Computed values

compound	method	reaction enthalpy at 298 K [eV]
the reaction MoCl4(g) + 2 H2(g) → Mo(s) + 4 HCl(g)	CCSD(T) with measured sublimation enthalpies	-0.63